DFT results

Si2Cl6 on tetragonal MoSi2(112) with Si termination was studied in detailed balance with unit sticking on r2SCAN+rVV10//rev-vdW-DF2 (remark: the same calculation in rev-vdW-DF2 missed its lab check on binding energies), where its log10 of the rate constant for desorption in s⁻¹ at 200 °C equals 11.3, its log10 of the rate constant for desorption in s⁻¹ at 300 °C equals 12.2 and its log10 of the rate constant for desorption in s⁻¹ at 400 °C equals 12.8.

Within detailed balance with unit sticking on rev-vdW-DF2, Ti(N(CH3)2)3Cp adsorbed on Si/Ti-terminated C54-TiSi2(131) (axes a < b < c) (remark: this method missed its lab check on binding energies; some starts fell apart, so it may be short-lived) is found to have a log10 of the rate constant for desorption in s⁻¹ at 200 °C of -1.7, a log10 of the rate constant for desorption in s⁻¹ at 300 °C of 2.0 and a log10 of the rate constant for desorption in s⁻¹ at 400 °C of 4.6.

Within detailed balance with unit sticking on r2SCAN+rVV10//rev-vdW-DF2, CH3CH2NHCH3 adsorbed on Ru(10-15) (remark: the same calculation in rev-vdW-DF2 missed its lab check on binding energies) is found to have a log10 of the rate constant for desorption in s⁻¹ at 200 °C of -4.0, a log10 of the rate constant for desorption in s⁻¹ at 300 °C of -0.3 and a log10 of the rate constant for desorption in s⁻¹ at 400 °C of 2.3.

Within detailed balance with unit sticking on rev-vdW-DF2, SiCl(CH3)3 adsorbed on Mo(110) (remark: this method missed its lab check on binding energies) is found to have a log10 of the rate constant for desorption in s⁻¹ at 200 °C of 9.2, a log10 of the rate constant for desorption in s⁻¹ at 300 °C of 10.3 and a log10 of the rate constant for desorption in s⁻¹ at 400 °C of 11.0.